Compound; Symmetry; Functional; Result
monoclinic Ga4GeHg2P8Si; P2, No. 3; HSE06; "lattice thermal conductivity in its best direction at 300 K by the Boltzmann equation in HSE06 9.59 W/(m K); share of the lattice thermal conductivity in HSE06 at 300 K that is left in grains of 50 nm 35 %"
Ti3PdN; Pm-3m; r2SCAN; formation energy -1.11 eV per atom
tetragonal C4Ta4W; I4/m, No. 87; r2SCAN; volume 11.8 Å³ per atom
rhombohedral palladium dioxide (PdO2); R-3m, No. 166; r2SCAN; formation energy -0.42 eV per atom
CuAu2TaTe4; P-42m; r2SCAN; volume 29.4 Å³ per atom
orthorhombic Co7Hf2; Fmmm, No. 69; r2SCAN; "largest atomic moment 1.76 μB; magnetisation 0.98 T; size of the spin polarisation at Fermi level 57 %; lead of parallel spins over the best other order 59 meV per magnetic atom"
hexagonal Hg5NaPd3(0001) slab; P6/mmm, No. 191; r2SCAN; surface energy 0.42 J/m²
Li2CuSi; F-43m; r2SCAN; "density 3.58 g/cm³; cohesive energy 3.21 eV/atom; states at Fermi level 0.249 per eV per atom"